BEEF-vdW gives a (110)-oriented film of Ag2RhSr4 (thickness: approx. 13 Å, indexing: ordered cell) a density of states within about 0.2 eV of the Fermi level of 0.681 states/eV per atom.
r2SCAN predicts that the (100) surface of SrAgTeF (P4/nmm) (6.4 Å film) has an ionization energy of 3.29 eV.
PBEsol gives a (1 0 0) slab of Ga2ZnTi5 (I4/mmm, #139) (thickness t = 7.9 Å) a work function of 4.01 eV.
LDA gives Pd9VTa2 (P4/mmm, #123) (remark: not the ground state) a density of states within about 0.4 eV of the Fermi level of 0.921 states/eV per atom, a spin polarisation near the Fermi level of 45.62 % and a largest spin moment on one atom of 2.057 μB.
HSE06 gives a substitutional F impurity at the O site in BaB2PbO6 (R-3, #148) (1-in-24 replacement) a theoretical widest gap near the Fermi level of 2.249 eV, a theoretical gap between filled and empty levels of 1.152 eV, a net spin moment of the cell of 1 μB and a largest spin moment on one atom of 0.190 μB.
HSE06 gives a neutral vacancy on the Zr sublattice in Ti2ZrN (Cmmm, #65) (vs. pure elements, 36 atoms/cell) (remark: doubtful: it includes the strain energy of another functional's geometry) a formation energy of 4.96 eV.
r2SCAN predicts that Al4PtNiCo10 (Imm2, #44) (remark: doubtful: it includes the strain energy of another functional's geometry) has a formation energy of -0.21 eV per atom.
PBEsol gives neutral interstitial He in BeO (P6_3/m, #176) (36-atom simulation cell, Be-rich chemical potentials) a formation energy of 0.34 eV.
r²SCAN+SOC predicts that Al5Cu2Ag3 (Cm, #8) has a density of states within about 0.4 eV of the Fermi level of 0.248 states/eV per atom.
r²SCAN+SOC predicts that a neutral vacancy on the Mg sublattice in ZnAu9Mg2 (P4/mmm, #123) (periodic cell with 24 atoms) has a density of states within about 0.4 eV of the Fermi level of 0.301 states/eV per atom.
PET-OMAD-S (machine-learned potential) gives AlIn5As4Sb2 (Pm, #6) a transverse speed of sound in a polycrystal of 2.094 km/s and an elastic Debye temperature of 225.7 K.
PBEsol gives a (001) film of WPd4 (about 8 Å thick, with Ag for the outermost Pd) a mean distance to the nearest neighbour of 2.635 Å, a height between the outermost atoms of 6.092 Å and a distance from a replaced site to the nearest atom of the rest of the film of 2.758 Å.
r2SCAN predicts that Mg6Ba2Si2Ge (Amm2, #38) has a formation energy of -0.32 eV per atom.
AM05 predicts that S substituting for C in Ge2SiC (R3m) (14.3% S) has a density of states within about 0.4 eV of the Fermi level of 0.191 states/eV per atom.
MACE-MPA-0 (machine-learned potential) gives a neutral vacancy on the Ta sublattice in RuV2Ta (F-43m, #216) (vs. pure elements, 32 atoms/cell) a formation energy of 2.98 eV.
HSEsol predicts that a (11-20) slab of KClF2 (R-3m, #166) (thickness t = 10.8 Å) has an ionization energy of 7.42 eV.
TM predicts that the (100) surface of MgZn2Al2 (I4/mmm) (9.7 Å film) (remark: doubtful: it includes the strain energy of another functional's geometry) has a surface energy of 1.26 J/m².
N12 predicts that Ag3Zn3Al (P63/m) has a density of states within about 0.4 eV of the Fermi level of 0.240 states/eV per atom.
r2SCAN predicts that a substitutional Re impurity at the Si site in gamma-Ni2SiO4 (1-in-8 replacement) (remark: doubtful) has a lattice constant a of 8.092 Å and a change in volume per atom of 1.889 %.
SCAN+rVV10 gives a substitutional Sn impurity at the Nb site in NbLiO2 (P6_3/mmc, #194) (1-in-8 replacement) (remark: doubtful: it includes the strain energy of another functional's geometry) a substitution energy of 6.77 eV.
r2SCAN gives W substituting for Al in B2 NiAl (Pm-3m) (1 in 16) a density of states within about 0.4 eV of the Fermi level of 0.505 states/eV per atom.
LDA gives a (1 1 0) slab of SnZrO4 (C2/c, #15) (thickness t = 9.2 Å) an ionization energy of 6.45 eV.
SevenNet-l3i5 (machine-learned potential) predicts that a substitutional Ca impurity at the Mg site (site 3 of 3) in SnPd4Mg5 (P4/mmm, #123) (1-in-20 replacement) has a substitution energy of -0.22 eV.
HISS gives SnPdY (P31m, #157) a density of states within about 0.4 eV of the Fermi level of 0.313 states/eV per atom.
TM predicts that CrPd2Au6 (C2/m) (remark: not the ground state; doubtful: it includes the strain energy of another functional's geometry) has a formation energy of -0.04 eV per atom.
LDA gives a neutral vacancy on the F sublattice in MnHgF6 (R-3, #148) (periodic cell with 32 atoms) a net spin moment of the cell of 13 μB and a largest spin moment on one atom of 3.759 μB.
HSE06 predicts that a (0 0 1) slab of Co8Ir (I4/mmm, #139) (thickness t = 5.3 Å) (remark: doubtful: the cells may be in different spin or electronic states, so their differences needn't come from the stated change) has a magnetic moment of 1.86 μB per atom.
optB88-vdW gives a (1 1 0) slab of Bi2Ni2HfMg (I-42d, #122) (thickness t = 8.7 Å) a theoretical band gap of 0.00 eV.
HSE06 gives Zr2Si (P-62m, #189) a density of states within about 0.4 eV of the Fermi level of 0.474 states/eV per atom, a shear modulus (Hill average) of 84.78 GPa, a Young's modulus (Hill average) of 210.6 GPa, an elastic constant C11 of 252.6 GPa, an elastic constant C12 of 78.07 GPa and an elastic constant C13 of 92.29 GPa.
HSE06 gives a (10-10) slab of Fe3La2 (P-3m1, #164) (thickness t = 10.5 Å) a theoretical band gap of 0.00 eV.
r2SCAN gives the (10-10) surface of CrRh2 (P-62m) (18.4 Å film) (remark: doubtful) a work function of 4.79 eV.
PBEsol predicts that the (100) surface of Sr2TaO4 (I4/mmm) (6.0 Å film) has a density of states within about 0.2 eV of the Fermi level of 0.350 states/eV per atom.